Simulation summary

MgMn7 (Im-3m), transition: Curie by r²SCAN → energy of the spin-disordered state relative to the magnetically ordered state 127 meV per spin, local magnetic moment ratio m$_{disordered}$/m$_{ordered}$ 98 %, change in pressure from ordered to disordered local moments -0.6 GPa
monoclinic Fe$_{2}$VO$_{5}$ (C2/c, #15), transition: Néel by r²SCAN → energy of the spin-disordered state relative to the magnetically ordered state 75 meV per spin, local magnetic moment ratio m$_{disordered}$/m$_{ordered}$ 100 %, change in pressure from ordered to disordered local moments 0.5 GPa
MnRuAs (P-62m), transition: Curie by r²SCAN → energy of the spin-disordered state relative to the magnetically ordered state 114 meV per spin, local magnetic moment ratio m$_{disordered}$/m$_{ordered}$ 99 %, change in pressure from ordered to disordered local moments 0.2 GPa